Calculated properties

At the PET-OMat-S (machine-learned potential) level, Co₇Cu₃ (P3m1) shows a minimum optical phonon frequency ω_min at the Γ point (imaginary modes negative) of 37.95 cm⁻¹.
At the GFN1-xTB (tight binding) level, CuAu-ordered InGaP2 (P-4m2) (+1.5% uniaxial strain along [110], other dimensions held) shows a minimum optical phonon frequency ω_min at the Γ point (imaginary modes negative) of 71.71 cm⁻¹.